Calculated properties

## MnP-type PdSi [Pnma, #62], Si_Pd⁰, 32-atom cell
r2SCAN results
mean outward relaxation of the nearest neighbours around the defect: 0.029 angstrom
maximum atomic displacement in the host lattice: 0.109 angstrom

## TiWSi4 [F222], neutral W vacancy, 36-atom cell
r2SCAN results
mean outward relaxation of the nearest neighbours around the defect: -0.043 angstrom
maximum atomic displacement in the host lattice: 0.202 angstrom

## ordered GaSe0.75S0.25 [P3m1, #156], V_Se⁰ (site 1 of 3), 32-atom cell
PBE+D3(BJ) results
mean outward relaxation of the nearest neighbours around the defect: -0.216 angstrom
maximum atomic displacement in the host lattice: 0.224 angstrom

## Ni3Al5 [C2/m, #12], V_Al⁰ (next to 6 Al and 6 Ni), 32-atom cell
PBEsol results
mean outward relaxation of the nearest neighbours around the defect: -0.002 angstrom
maximum atomic displacement in the host lattice: 0.233 angstrom

## Sn2Ge3SiN8 [Pm], neutral Sn vacancy (site 2 of 2), 28-atom cell
PBE results
mean outward relaxation of the nearest neighbours around the defect: -0.002 angstrom
maximum atomic displacement in the host lattice: 0.355 angstrom

## W2RuIrO8 [Cmm2, #35], V_O⁰ (site 1 of 4), 24-atom cell
PBEsol results
mean outward relaxation of the nearest neighbours around the defect: -0.271 angstrom
maximum atomic displacement in the host lattice: 0.456 angstrom

## GeSiN2O [Cm, #8], V_Si⁰, 30-atom cell
PBEsol results
mean outward relaxation of the nearest neighbours around the defect: 0.091 angstrom
maximum atomic displacement in the host lattice: 0.284 angstrom

## SnSi5C6 [P3m1], neutral C-on-Si antisite (site 4 of 5), 48-atom cell
PBEsol results
mean outward relaxation of the nearest neighbours around the defect: -0.192 angstrom
maximum atomic displacement in the host lattice: 0.251 angstrom

## CoAg2Al3 [P3m1, #156], Co_Ag⁰ (next to 6 Ag, 3 Al and 3 Co), 24-atom cell
PBEsol results
mean outward relaxation of the nearest neighbours around the defect: -0.089 angstrom
maximum atomic displacement in the host lattice: 0.266 angstrom

## Mg6HgSn [P4/mmm], neutral Hg vacancy, 32-atom cell
PBE results
mean outward relaxation of the nearest neighbours around the defect: 0.011 angstrom
maximum atomic displacement in the host lattice: 0.058 angstrom

## InBAlAs3 [Imm2], neutral Al-on-In antisite, 30-atom cell
PBEsol results
mean outward relaxation of the nearest neighbours around the defect: -0.131 angstrom
maximum atomic displacement in the host lattice: 0.158 angstrom

## LiAlH4 [I41/a, #88], V_Li⁰, 60-atom cell
PBEsol results
mean outward relaxation of the nearest neighbours around the defect: 0.029 angstrom
maximum atomic displacement in the host lattice: 0.179 angstrom

## Cd3SSe2 [Cm, #8], V_Cd⁰ (site 1 of 6), 36-atom cell
r2SCAN results
mean outward relaxation of the nearest neighbours around the defect: -0.134 angstrom
maximum atomic displacement in the host lattice: 0.222 angstrom

## W3GeSi5 [Cm, #8], V_Si⁰ (site 3 of 5), 27-atom cell
PBE results
mean outward relaxation of the nearest neighbours around the defect: -0.028 angstrom
maximum atomic displacement in the host lattice: 0.143 angstrom

## Ge3C [P63mc], neutral Ge-on-C antisite, 32-atom cell
r2SCAN results
mean outward relaxation of the nearest neighbours around the defect: 0.255 angstrom
maximum atomic displacement in the host lattice: 0.373 angstrom

## ordered Ga0.75Al0.25P0.75As0.25 [P3m1, #156], Al_P⁰ (next to 1 Al and 3 Ga), 32-atom cell
r2SCAN results
mean outward relaxation of the nearest neighbours around the defect: 0.117 angstrom
maximum atomic displacement in the host lattice: 0.174 angstrom